Formula & Symmetry & Case & Method & Remark & Result \\
\hline
cubic Mg$_3$GaC & No. 221 & - & SevenNet-l3i5 (machine-learned potential) & - & V/N 17.2 Å^3/atom \\
hexagonal ThTlInF$_6$ & No. 174 & -1.5% biaxial strain in the (0001) plane & r2SCAN meta-GGA & - & strain energy 2.437 meV per atom; mean in-plane stress (negative in compression) -1.534 GPa \\
trigonal PbSi$_2$Ge$_3$ & No. 156 & on the lattice of SnSi2Ge3 & HSE06 hybrid DFT & - & calculated E$_{gap}$ 0.00 eV \\
rhombohedral CuPtF$_6$ & No. 148 & +2% uniaxial strain along [0001], other dimensions held & r2SCAN meta-GGA & - & mean density of states in a window of roughly ±0.2 eV centred on E$_F$ 0.641 states/eV per atom; spin polarization P close to the Fermi level -100 %; max. atomic spin moment m$_s$ 0.794 μB; strain energy 1.410 meV per atom; σ (uniaxial, tension positive) 1.953 GPa \\
orthorhombic FeIn$_2$ & No. 69 & - & vdW-DF-cx & not the ground state & net spin moment 0.00 μB/atom \\
hexagonal SrAg$_3$Ga$_2$ & No. 191 & on the lattice of SrPt3Ga2 & GGA-PBEsol & - & mean density of states in a window of roughly ±0.2 eV centred on E$_F$ 0.510 states/eV per atom; direction-averaged Drude plasma frequency 5.699 eV; ħω_p,c 7.237 eV; mean ρ$_0$ × λ over crystal directions 11.90 10⁻¹⁶ Ω m²; bulk resistivity × MFP, basal plane 13.42 10⁻¹⁶ Ω m²; c-axis resistivity–mean free path product 9.707 10⁻¹⁶ Ω m² \\
tetragonal CsCaSb & No. 129 & - & optB88-vdW & doubtful & directionally averaged hole effective mass (harmonic mean) 3.105 m₀ \\
rhombohedral ZrSSe & No. 166 & - & r2SCAN+D3(BJ) & - & V/N 24.4 Å^3/atom \\
orthorhombic InAl$_4$P$_3$As$_2$ & No. 44 & -3.6% biaxial strain in the (001) plane & HSE06 hybrid DFT & without LO-TO splitting & highest Γ-point phonon frequency 472 cm^-1 \\
MgSeO4 & I-4 & +1.5% biaxial strain in the (001) plane & PBE0+SOC & - & calculated E$_{gap}$ 7.05 eV \\
cubic Co$_3$NiFe$_4$ & No. 229 & - & HSEsol & - & min. optical phonon freq. at Γ (imag. as negative) 175.5 cm^-1 \\
GeSnS4 & I-4 & - & PET-MAD-S 1.6 (machine-learned potential) & - & min. optical phonon freq. at Γ (imag. as negative) 88.70 cm^-1 \\
Sc4HgAs4S & R3m & - & HISS & - & calculated E$_{gap}$ 2.55 eV \\
trigonal CsK$_2$I$_3$ & No. 164 & - & r2SCAN meta-GGA & - & directionally averaged hole effective mass (harmonic mean) 1.362 m₀ \\
trigonal RbNiAsF$_6$ & No. 143 & - & r2SCAN+rVV10 & - & max. atomic spin moment m$_s$ 1.729 μB \\
CdAl4P4Te & R3m & - & mBEEF & - & V/N 22.6 Å^3/atom \\
monoclinic CaGaH$_5$ & No. 4 & +1% biaxial strain in the (001) plane & GGA-PBEsol & without LO-TO splitting & highest Γ-point phonon frequency 1901 cm^-1 \\
cubic ScIr$_2$Ga & No. 225 & - & PET-OMat-S (machine-learned potential) & - & min. optical phonon freq. at Γ (imag. as negative) 142.4 cm^-1 \\
Co2HfSi2 & I4/mmm & +3% biaxial strain in the (100) plane & r2SCAN-L & - & mean density of states in a window of roughly ±0.2 eV centred on E$_F$ 0.479 states/eV per atom; strain energy 23.50 meV per atom; mean in-plane stress (negative in compression) 9.433 GPa \\
rhombohedral Si$_3$Te$_4$ & No. 166 & - & r2SCAN+rVV10 & doubtful & mean density of states in a window of roughly ±0.2 eV centred on E$_F$ 0.390 states/eV per atom \\
trigonal Cd$_3$Mg$_3$S$_4$Te$_2$ & No. 156 & - & r2SCAN meta-GGA & - & min. optical phonon freq. at Γ (imag. as negative) 23.38 cm^-1; phonon thermal conductivity κ$_{ph}$ in the plane normal to c at 300 K 6.762 W/(m·K) \\
orthorhombic TaPd$_5$ & No. 65 & +2.4% biaxial strain in the (010) plane & GGA-PBEsol & - & V/N 15.1 Å^3/atom \\
rhombohedral Al$_5$NAs$_4$ & No. 160 & - & r2SCAN meta-GGA & - & V/N 20.2 Å^3/atom \\
V6Pd2CuAu & Amm2 & -2% uniaxial strain along [001] & GGA-PBEsol & without LO-TO splitting & highest Γ-point phonon frequency 318 cm^-1 \\